Computed values

Sn13C (space group #119) was studied in r²SCAN, where its lattice constant a equals 4.487 Å, its lattice constant c equals 44.77 Å, its density equals 5.730 g/cm³, its mean distance to the nearest neighbour equals 2.732 Å, its shortest distance from Sn to its first shell of neighbours equals 2.459 Å and its longest distance from Sn to its first shell of neighbours equals 2.826 Å.
CoV5 (space group #65) (-0.75% biaxial strain parallel to (001)) was studied in r²SCAN, where its density of states within about 0.2 eV of the Fermi level equals 0.908 states/eV per atom, its energy relative to the unstrained cell equals 1.157 meV/atom and its mean in-plane stress, positive in tension equals -1.519 GPa.
Within MACE-MPA-0 (machine-learned potential), Co2Mn2TiZr (space group #44) is found to have an energy relative to the P-4m2 order of -17.50 meV/atom.
In6Sr2Si (space group #164) was studied in LDA, where its formation energy equals -0.34 eV/atom.
Within HSEsol, AlGa3Co4 (space group #166) (external pressure of 4.5 GPa) is found to have a computed band gap of 0.00 eV.
Within GGA-PBEsol, brookite titanium dioxide (space group #61) (ε_biax = +1.5% in the (001) plane, all other strains zero) is found to have a hole mass (harmonic mean over directions) of 1.535 m_e, an energy relative to the unstrained cell of 6.248 meV/atom and a mean in-plane stress, positive in tension of 6.765 GPa. As measured, unstrained TiO2 (anatase, I41/amd) has a hole mass of 0.8 m_e (298 K).
Within MACE-MPA-0 (machine-learned potential), PdAg6 (space group #148) is found to have a volume of 17.5 Å³/atom.
Within LDA, MnGeTe3 (space group R-3) (spins ferromagnetic) is found to have a density of states within about 0.4 eV of the Fermi level of 0.686 states/eV per atom, a spin polarisation near the Fermi level of -12.37 % and a largest spin moment on one atom of 3.175 μB.
Co3PtAl4 (space group Pmmm) (on the lattice of Ru3PtAl4) was studied in r²SCAN, where its density of states within about 0.2 eV of the Fermi level equals 0.387 states/eV per atom, its spin polarisation near the Fermi level equals 12.41 % and its largest spin moment on one atom equals 0.986 μB.
AlMn3Mo2 (space group #65) was studied in GGA-PBEsol, where its density of states within about 0.2 eV of the Fermi level equals 0.561 states/eV per atom.
Within GGA-PBEsol, Hg2Cd2S3Se (space group Pmm2) is found to have an onset of strong absorption (10 per μm) of 1.847 eV.
Within mBEEF, PtSnS2Te2 (space group #44) (+2% uniaxial deformation along [010]) is found to have a density of states within about 0.4 eV of the Fermi level of 0.179 states/eV per atom.
GaIrV3Te8 (space group #160) was studied in SevenNet-0 (machine-learned potential), where its elastic constant C44 equals 13.63 GPa, its Poisson's ratio (Hill average) equals 0.365, its longitudinal speed of sound in a polycrystal equals 2.856 km/s, its transverse speed of sound in a polycrystal equals 1.315 km/s and its elastic Debye temperature equals 151.4 K.
Ag2Au6CaSr3 (space group #22) (external pressure of 0.5 GPa) was studied in GGA-PBEsol, where its computed band gap equals 0.00 eV.
Within r²SCAN, NbTaSr2N2O4 (space group #103) is found to have a computed band gap of 1.76 eV.
Within evGW@r2SCAN, C4H4Cl2 (space group #2) (external pressure of 1.5 GPa) is found to have a computed band gap of 5.53 eV.
Ni4PtCo3 (space group #123) was studied in r²SCAN, where its formation energy equals 0.00 eV/atom.
Within r2SCAN+rVV10, Ge4SnS3Te2 (space group #160) is found to have a mean electron effective mass of 0.30 m_e.
wurtzite lithium bromide (external pressure of 4.5 GPa) was studied in GGA-PBEsol, where its lowest optical phonon at the zone centre (negative if imaginary) equals 36.08 cm⁻¹, its mean electronic relative permittivity equals 3.071, its long-wavelength refractive index (mean over directions) equals 1.752 and its birefringence (extraordinary less ordinary index) equals 0.020. Experiment gives LiBr (Fm-3m) at ambient pressure an electronic permittivity of 3.2 (table mostly at 300 K). Experiment gives LiBr (NaCl type, Fm-3m) at ambient pressure a refractive index of 1.784 (at 589 nm, 291 K).
CaNaSbCl6 (space group #149) was studied in MACE-MPA-0+D3(BJ) (machine-learned potential), where its volume equals 27.6 Å³/atom.
Within r2SCAN+D3(BJ), W3NbSSe7 (space group #156) (external pressure of 3 GPa) is found to have a lattice constant a of 3.288 Å, a lattice constant c of 24.94 Å, a density of 8.741 g/cm³, a mean distance to the nearest neighbour of 2.514 Å, a shortest distance from Nb to its first shell of neighbours of 2.555 Å and a longest distance from Nb to its first shell of neighbours of 2.556 Å.
Within LDA, AlCoSc2 (space group #123) (in the unit cell of Sc2CoIn) is found to have a density of states within about 0.2 eV of the Fermi level of 0.749 states/eV per atom, a mean Fermi velocity of 3.399 10⁵ m/s and a largest spin moment on one atom of 0.000 μB.
Within HSE, Mo2NbO8 (space group #164) (remark: doubtful: it includes the strain energy of another functional's geometry) is found to have a formation energy of -2.16 eV/atom.
Within LDA, C11b niobium disilicide (strained +6.75% in shear between [100] and [001]) is found to have a density of states within about 0.2 eV of the Fermi level of 0.336 states/eV per atom, a mean Fermi velocity of 6.422 10⁵ m/s, an energy relative to the unstrained cell of 37.87 meV/atom and a shear stress of 12.66 GPa.
Within r²SCAN, V2ZrC (space group #63) (-2.4% biaxial strain parallel to (010)) is found to have a density of states within about 0.2 eV of the Fermi level of 0.687 states/eV per atom, an energy relative to the unstrained cell of 19.99 meV/atom and a mean in-plane stress, positive in tension of -10.53 GPa.
Ce2STeH2 (space group #164) was studied in SevenNet-l3i5 (machine-learned potential), where its shear modulus (Hill average) equals 34.85 GPa, its Young's modulus (Hill average) equals 89.82 GPa, its elastic constant C11 equals 125.2 GPa, its elastic constant C12 equals 48.52 GPa, its elastic constant C13 equals 53.51 GPa and its elastic constant C33 equals 85.08 GPa.
FeHf2Si (space group #38) was studied in MACE-MPA-0 (machine-learned potential), where its bulk modulus equals 141 GPa.
Within vdW-DF-cx, Au4K2AsP (space group #1) (remark: doubtful: it includes the strain energy of another functional's geometry) is found to have a formation energy of -0.09 eV/atom.
Ga4InP3Sb2 (space group #44) (+1.6% uniaxial deformation along [001]) was studied in r²SCAN, where its energy relative to the unstrained cell equals 1.486 meV/atom and its uniaxial stress, positive in tension equals 1.286 GPa.
HfSTe (space group #166) was studied in rev-vdW-DF2, where its formation energy equals -1.26 eV/atom.
Ba2RuHgN (space group P4/mmm) was studied in r2SCAN+SOC, where its formation energy equals -0.52 eV/atom.
Fe3AlGe2 (space group P6/mmm) was studied in PBEsol+DMFT, where its largest lasting moment of a d shell in the paramagnet equals 1.069 μB, its largest instantaneous moment of a d shell equals 1.936 μB and its mass enhancement of the quasiparticles equals 2.709.